According to DD-PBE0 on HSE06 geometries, Mo on Si's site in 3C-SiC (space group F-43m) (3C polytype, charge 0, spin 1, about Td symmetry, nucleus: C with 4 Si at 1.89 Å, 3.62 Å from the atom with the most spin, mean of 12 alike) has an isotropic ¹³C hyperfine coupling a of -0.15 MHz, an axial ¹³C hyperfine coupling b (A∥ = a + 2b) of 0.38 MHz and a net spin on the atom (in its Voronoi cell) of 0.001 electrons. According to PBEsol on HSE06 geometries, O on a lattice site complexed with Sn on a lattice site (O_{C}–Sn_{C}) in C (space group No. 227) (charge +1, spin 1/2, about Cs symmetry, nucleus: C with 4 C at 1.53 to 1.55 Å, 2.35 Å from the atom with the most spin) has an isotropic ¹³C hyperfine coupling a of 18.4 MHz, an axial ¹³C hyperfine coupling b (A∥ = a + 2b) of 3.02 MHz and a net spin on the atom (in its Voronoi cell) of 0.024 electrons.